DFT results

solid Pd(C11H11N2)(acac) (C11H11N2 has SMILES Cc1cc(C)c(-c2ccccn2)[n-]1), molecular crystal, space group P21/c, 8 formula units per primitive cell / rev-vdW-DF2 / mean bond length ⟨d(Pd–O)⟩: 2.002 Å / mean bond length ⟨d(Pd–N)⟩: 2.005 Å / closest intermolecular C···H contact: 2.60 Å / nearest H–H distance between neighbouring molecules: 2.05 Å / closest intermolecular N···H contact: 2.62 Å / nearest Pd–Pd distance between neighbouring molecules: 3.46 Å